Computed values

Compound & System & Method & Remark & Result \\
\hline
aqueous-phase scission of the tin–oxygen bond in Sn(OH)$_3$-OSn(OH)$_3$ (a molecular model for SnO$_2$) by H$_2$O$_2$ (whose oxygen–oxygen bond stays intact) & 3 added explicit waters, c(etchant) = 1 mol/L, via initial addition of the new group to the metal & ωB97M-V/SMD//B3LYP-D4 & this method missed its lab check; the metal has fewer neighbors than in many solids, so may react far more easily than its film; the metal may hold too few waters; ωB97M-V's barriers on metals are below measured ones; forms with a further bridge, which can be much lower, were left out & Gibbs free energy barrier at 25 °C (largest rise from the reactants or any preceding minimum) 49.2 kJ mol⁻¹; log10 k (Eyring, per bond, k in s⁻¹, 25 °C, 1 M etchant) 4.2 \\
Si-O cleavage by aqueous acetic acid in a Si(OH)$_2$F-OSi(OH)$_3$ cluster representing SiO$_2$ & 3 additional explicit water molecules, 1 M etchant, associative mechanism & ωB97M-V/SMD//B3LYP-D4 & this method missed its lab check & Gibbs free energy barrier at 25 °C (largest rise from the reactants or any preceding minimum) 70.9 kJ mol⁻¹; log10 k (Eyring, per bond, k in s⁻¹, 25 °C, 1 M etchant) 0.4; log k$_2$ (Eyring, per bond, k$_2$ in M⁻¹ s⁻¹, 25 °C, infinite dilution) 0.4 \\
the aqueous cleavage of the Si-N bond of SiF3-N(SiH3)2 (a cluster model of silicon nitride) by OH⁻ & 3 further explicit waters, etchant at 1 mol/L, an alternative to the lowest path found, associative path & ωB97M-V/C-PCM//B3LYP-D4 & this method missed its lab check; rough, as a constrained structure stands in for a saddle; ωB97M-V's Si-N barriers are far below those from measured etch rates & Gibbs free energy barrier at 25 °C (largest rise from the reactants or any preceding minimum) 86.0 kJ mol⁻¹ \\
aqueous cleavage of the Si-O bond of Si(CH2Cl)(OH)2-OSiH3 (a cluster model of a low-k film or a silane's monolayer) by HF with H3O⁺ & with 3 extra water molecules treated explicitly, 1 mol L⁻¹ preassembled etchant, via an associative pathway & PBE0-D3(BJ)/SMD//B3LYP-D4 & this method missed its lab check & Gibbs free energy barrier at 25 °C (largest rise from the reactants or any preceding minimum) 71.7 kJ mol⁻¹; per-bond log10 TST rate (rate in s⁻¹) for 1 M preassociated etchant at T = 25 °C 0.2 \\
aqueous cleavage of the Si-O bond of SiF2-O in the ring SiF2O(SiH2O)3 (a cluster model of SiO2) by HF & 3 additional explicit water molecules, 1 M etchant, associative mechanism & ωB97M-V/C-PCM//B3LYP-D4 & this method missed its lab check & Gibbs free energy barrier at 25 °C (largest rise from the reactants or any preceding minimum) 59.0 kJ mol⁻¹; log10 k (Eyring, per bond, k in s⁻¹, 25 °C, 1 M etchant) 2.5 \\
nucleophilic cleavage of the Ge–H bond in GeH(GeH$_3$)$_2$–H (a cluster model for Ge) by the F⁻ anion in aqueous media & extra explicit H2O: 3, etchant: 1 mol/L, pathway: direct, no adduct & ωB97M-V/SMD//B3LYP-D4 & this method missed its lab check; ωB97M-V's barriers for Ge and SiGe are far above those from measured etch rates & Gibbs free energy barrier at 25 °C (largest rise from the reactants or any preceding minimum) 175.8 kJ mol⁻¹; log10 k (Eyring, per bond, k in s⁻¹, 25 °C, 1 M etchant) -18.0; log k$_2$ (Eyring, per bond, k$_2$ in M⁻¹ s⁻¹, 25 °C, infinite dilution) -18.0 \\
Si–Si bond-breaking reaction in H2O solution between the OH⁻ anion and an edge Si(OH)F-Si unit of the H-saturated Si10 cage representing a silicon (100) facet & 3 additional explicit water molecules, 1 M etchant, associative mechanism & LC-ωPBE-D3(BJ)/SMD//B3LYP-D4 & this method missed its lab check & Gibbs free energy barrier at 25 °C (largest rise from the reactants or any preceding minimum) 61.6 kJ mol⁻¹; log10 k (Eyring, per bond, k in s⁻¹, 25 °C, 1 M etchant) 2.0 \\
the aqueous cleavage of the Si-N bond of Si(NH2)2(OH)-NHSiH3 (a cluster model of silicon nitride) by water (helped by H3PO4) & 3 further explicit waters, etchant at 1 mol/L, associative path & PBE0-D3(BJ)/SMD//B3LYP-D4 & this method missed its lab check; probably overstates the barrier, as another protonated group would leave first; ωB97M-V's Si-N barriers are far below those from measured etch rates & Gibbs free energy barrier at 25 °C (largest rise from the reactants or any preceding minimum) 45.9 kJ mol⁻¹; log10 k (Eyring, per bond, k in s⁻¹, 25 °C, 1 M etchant) 4.7 \\
Si-N bond breaking in silicon nitride (modeled by the cluster Si(NH$_2$)$_2$(OH)-NHSiH$_3$) by an aqueous F⁻/NH$_4$⁺ etchant & with 3 extra waters treated explicitly, 1 mol L⁻¹ preassembled etchant, via an associative path other than the lowest path identified & PBE0-D3(BJ)/SMD//B3LYP-D4 & this method missed its lab check; ωB97M-V's Si-N barriers are far below those from measured etch rates & Gibbs free energy barrier at 25 °C (largest rise from the reactants or any preceding minimum) 47.9 kJ mol⁻¹ \\
F⁻ attack on a Si(OH)$_3$-OSi(OH)$_3$ cluster representing SiO$_2$ with Si–O bond rupture in aqueous medium & 2 additional explicit water molecules, 1 M etchant, associative mechanism & PBE0-D3(BJ)/SMD//B3LYP-D4 & this method missed its lab check & Gibbs free energy barrier at 25 °C (largest rise from the reactants or any preceding minimum) 65.9 kJ mol⁻¹; log10 k (Eyring, per bond, k in s⁻¹, 25 °C, 1 M etchant) 1.2 \\
Ge–O scission in Ge(OH)$_3$-OH(aq) by F⁻(aq) & microsolvated by 3 extra waters, 1 mol/L etchant, associative route, not the most favorable path found & LC-ωPBE-D3(BJ)/SMD//B3LYP-D4 & this method missed its lab check & Gibbs free energy barrier at 25 °C (largest rise from the reactants or any preceding minimum) 80.3 kJ mol⁻¹ \\
HF$_2$⁻-induced splitting of the Si–N bond of the water-solvated silicon nitride cluster Si(NH$_2$)$_2$F-NHSiH$_3$ & no further explicit waters, etchant at 1 mol/L, associative path & DLPNO-CCSD(T)/CBS//B3LYP-D4 plus ωB97M-V/SMD solvation & this method missed its lab check; probably overstates the barrier, as another protonated group would leave first; with so few waters the separated reactants lie too high, so the etchant seems too reactive; ωB97M-V's Si-N barriers are far below those from measured etch rates & maximum Gibbs energy rise from the reactants or any on- or off-path minimum to a later transition state at 25 °C 47.1 kJ mol⁻¹; log10 k (Eyring, per bond, k in s⁻¹, 25 °C, 1 M etchant) 4.5 \\
Si-Si bond oxidation by HOCl in water (silicon cluster model Si(OH)$_3$-SiH$_3$) & microsolvated by 3 additional waters, 1 mol/L etchant, concerted oxidation & DLPNO-CCSD(T)/CBS//B3LYP-D4 plus ωB97M-V/SMD solvation & this method missed its lab check & Gibbs free energy barrier at 25 °C (largest rise from the reactants or any preceding minimum) 83.3 kJ mol⁻¹; log10 k (Eyring, per bond, k in s⁻¹, 25 °C, 1 M etchant) -1.8 \\
the aqueous cleavage of the B-N bond of B(OH)2-NHSiH3 (a cluster model of SiBN) by OH⁻ & 3 further explicit waters, etchant at 1 mol/L, associative path & ωB97M-V/SMD//B3LYP-D4 & this method missed its lab check & Gibbs free energy barrier at 25 °C (largest rise from the reactants or any preceding minimum) 58.0 kJ mol⁻¹; log10 k (Eyring, per bond, k in s⁻¹, 25 °C, 1 M etchant) 2.6; log k$_2$ (Eyring, per bond, k$_2$ in M⁻¹ s⁻¹, 25 °C, infinite dilution) 2.6 \\
combined attack of HF and H$_3$O⁺ on a GeCl$_2$(OH)-OGeH$_3$ cluster representing GeO$_2$ with Ge–O bond rupture in aqueous medium & with 3 extra water molecules treated explicitly, 1 mol L⁻¹ preassembled etchant, via an associative pathway & LC-ωPBE-D3(BJ)/SMD//B3LYP-D4 & this method missed its lab check & Gibbs free energy barrier at 25 °C (largest rise from the reactants or any preceding minimum) 47.0 kJ mol⁻¹; per-bond log10 TST rate (rate in s⁻¹) for 1 M preassociated etchant at T = 25 °C 4.6 \\
F⁻ attack on a Ge(OH)F$_2$-OGe(OH)$_3$ cluster representing GeO$_2$ with Ge–O bond rupture in aqueous medium & microsolvated by 3 extra waters, 1 mol/L etchant, associative route, not the most favorable path found & LC-ωPBE-D3(BJ)/SMD//B3LYP-D4 & this method missed its lab check & Gibbs free energy barrier at 25 °C (largest rise from the reactants or any preceding minimum) 38.3 kJ mol⁻¹ \\
hydrolytic cleavage by liquid water of the Si–N bond in Si(OSiH$_3$)(NH$_2$)$_2$-NHSiH$_3$ (a molecular model of SiO_xN_y) & 3 additional explicit water molecules, pure water, associative mechanism & ωB97M-V/SMD//B3LYP-D4 & this method missed its lab check; ωB97M-V's Si-N barriers are far below those from measured etch rates & Gibbs free energy barrier at 25 °C (largest rise from the reactants or any preceding minimum) 83.7 kJ mol⁻¹; log10(k$_{Eyring}$/s⁻¹) per bond at 25 °C in pure water -1.9 \\
HF attack on SiH$_2$(NH$_2$)–NHSiH$_3$ (molecular model of hydrogen-rich SiN_x or polysilazane) in water with cleavage of the Si–N bond & microsolvated by 3 extra waters, 1 mol/L etchant, associative route, not the most favorable path found & DLPNO-CCSD(T)/CBS//B3LYP-D4 plus ωB97M-V/SMD solvation & this method missed its lab check; ωB97M-V's Si-N barriers are far below those from measured etch rates & Gibbs free energy barrier at 25 °C (largest rise from the reactants or any preceding minimum) 82.4 kJ mol⁻¹ \\
Zn-O bond cleavage in Zn(OH)(H$_2$O)$_2$-OZn(OH)(H$_2$O)$_2$ (a cluster model for In, Ga, Zn or Sn oxides such as IGZO or ITO) by aqueous HCl & 1 M pre-complexed etchant, +3 explicit H2O, new metal-ligand bond forms first & LC-ωPBE-D3(BJ)/SMD//B3LYP-D4 & this method missed its lab check; the metal has fewer neighbors than in many solids, so may react far more easily than its film; the metal may hold too few waters; ωB97M-V's barriers on metals are below measured ones; forms with a further bridge, which can be much lower, were left out & Gibbs free energy barrier at 25 °C (largest rise from the reactants or any preceding minimum) 47.5 kJ mol⁻¹; per-bond log10 TST rate (rate in s⁻¹) for 1 M preassociated etchant at T = 25 °C 4.5 \\
aqueous-phase oxidative attack of H$_2$O$_2$ on the Ge–Ge bond of a GeH(OH)$_2$-GeH$_3$ cluster representing germanium & 3 more waters included explicitly, 1 mol dm⁻³ etchant, oxidation proceeds stepwise & ωB97M-V/C-PCM//B3LYP-D4 & this method missed its lab check; a lower path may exist; ωB97M-V's barriers for Ge and SiGe are far above those from measured etch rates & Gibbs free energy barrier at 25 °C (largest rise from the reactants or any preceding minimum) 130.5 kJ mol⁻¹; log10 k (Eyring, per bond, k in s⁻¹, 25 °C, 1 M etchant) -10.1 \\
aqueous cleavage of the Si-Si bond of SiH2(OH)-SiH2PH2 (a cluster model of phosphorus-doped silicon) by OH⁻ & 3 additional explicit water molecules, 1 M etchant, associative mechanism & PBE0-D3(BJ)/SMD//B3LYP-D4 & this method missed its lab check & Gibbs free energy barrier at 25 °C (largest rise from the reactants or any preceding minimum) 57.7 kJ mol⁻¹; log10 k (Eyring, per bond, k in s⁻¹, 25 °C, 1 M etchant) 2.7 \\
aqueous cleavage of the Si-O bond of Si(OSiH3)2(CH3)-OSiH3 (a cluster model of a low-k organosilicate) by acetic acid & extra explicit H2O: 3, etchant: 1 mol/L, pathway: direct, no adduct & ωB97M-V/SMD//B3LYP-D4 & this method missed its lab check & Gibbs free energy barrier at 25 °C (largest rise from the reactants or any preceding minimum) 95.0 kJ mol⁻¹; log10 k (Eyring, per bond, k in s⁻¹, 25 °C, 1 M etchant) -3.9; log k$_2$ (Eyring, per bond, k$_2$ in M⁻¹ s⁻¹, 25 °C, infinite dilution) -3.9 \\
aqueous oxidation of the Si-H bond of Si(SiH3)3-H (a cluster model of silicon) by peracetic acid with HF & concerted oxidation pathway, 3 extra explicit waters, 1 mol L⁻¹ pre-associated etchant & LC-ωPBE-D3(BJ)/SMD//B3LYP-D4 & this method missed its lab check; B3LYP-D4 and ωB97M-V disagree, so the saddle may be misplaced & Gibbs free energy barrier at 25 °C (largest rise from the reactants or any preceding minimum) 157.0 kJ mol⁻¹; per-bond log10 TST rate (rate in s⁻¹) for 1 M preassociated etchant at T = 25 °C -14.7 \\
the aqueous cleavage of the Si-Ge bond of Si(GeH3)3-GeH3 (a cluster model of SiGe) by OH⁻ & 3 further explicit waters, etchant at 1 mol/L, an alternative to the lowest path found, direct path with no adduct & PBE0-D3(BJ)/SMD//B3LYP-D4 & this method missed its lab check; ωB97M-V's barriers for Ge and SiGe are far above those from measured etch rates & Gibbs free energy barrier at 25 °C (largest rise from the reactants or any preceding minimum) 73.6 kJ mol⁻¹ \\